Simulation summary

crystal & space group & system & functional & mean atomic volume [Å³/atom] \\
\hline
CsNaSeF6 & #149 & biaxially strained by +2% in the (0001) plane & DFT (LDA) & 19.2 \\
MoCu$_{2}$Ag & P4/mmm & - & DFT (PBEsol) & 13.7 \\
TiPt$_{6}$Pd & P4/mmm & +2% (001) biaxial strain & hybrid DFT (HSE06) & 15.2 \\
PdPt & C2/m & - & HSE12s & 14.9 \\
BaAu$_{2}$In & R-3m & - & r2SCAN+rVV10 & 27.2 \\
ordered CaIn$_{0.5}$Ga$_{0.5}$N & P4mm & 9 GPa & r2SCAN+SOC & 15.5 \\
RbCuAg$_{2}$TeSe & Cm & - & hybrid DFT (HSE06) & 34.3 \\
Ga$_{2}$AlN$_{3}$ & I-4m2 & -1.6% uniaxial deformation along [110] & PET-OMAD-S (machine-learned potential) & 11.0 \\